{"formula": "Ba2SrZr3O9", "sg": "P-3m1", "xc": "DFT (PBE)", "remark": "doubtful", "hole eff. mass (directional harmonic avg.) [m0]": 1.248}
{"formula": "BaSrCd4P4", "sg": "C2/m", "xc": "DFT (PBEsol)", "hole eff. mass (directional harmonic avg.) [m0]": 0.162, "G_VRH [GPa]": 35.59, "isotropic Young's modulus in the Voigt–Reuss–Hill (VRH) scheme [GPa]": 88.96, "highest Gamma-point phonon wavenumber of the calculated cell [cm⁻¹]": 282.7, "ΔE_mix vs. P-3m1 BaCd2P2 and P-3m1 SrCd2P2 [meV/atom]": 4.668, "VRH Poisson's ratio": 0.250}
{"formula": "Ba2Cl3F", "sg": "Pmc21", "xc": "DFT (PBEsol)", "remark": "doubtful", "hole eff. mass (directional harmonic avg.) [m0]": 2.216}
{"formula": "AgHgAsS3", "sg": "Cc", "xc": "DFT (PBEsol)", "remark": "doubtful", "hole eff. mass (directional harmonic avg.) [m0]": 0.808}
{"formula": "CaBiS2F", "sg": "P4/nmm", "case": "2D sheet, 1L nanosheet", "xc": "PBE+D3(BJ)", "hole eff. mass (directional harmonic avg.) [m0]": 0.092}
{"formula": "Mg3ZnSi4N8", "sg": "P1", "xc": "GLLB-SC", "hole eff. mass (directional harmonic avg.) [m0]": 1.464}
{"formula": "Ga2HfMoO8", "sg": "Cm", "xc": "SCAN", "hole eff. mass (directional harmonic avg.) [m0]": 3.888}
{"formula": "Al4AsP3O16", "sg": "I-4", "xc": "DFT (PBE)", "remark": "doubtful", "hole eff. mass (directional harmonic avg.) [m0]": 6.830}
{"formula": "Zr4S6TeSe", "case": "sheet", "xc": "GFN1-xTB (tight binding)", "hole eff. mass (directional harmonic avg.) [m0]": 0.523}
{"formula": "ordered In0.75Ga0.25Se", "sg": "Pm", "xc": "r2SCAN+D3(BJ)", "hole eff. mass (directional harmonic avg.) [m0]": 0.199}
{"formula": "2H-WSSe", "sg": "P6_3mc", "case": "2D sheet, thickness of 3 layers", "xc": "DFT (PBE)", "hole eff. mass (directional harmonic avg.) [m0]": 0.969}
{"formula": "Cd2HF3", "sg": "Pn-3m", "xc": "DFT (PBEsol)", "hole eff. mass (directional harmonic avg.) [m0]": 0.821}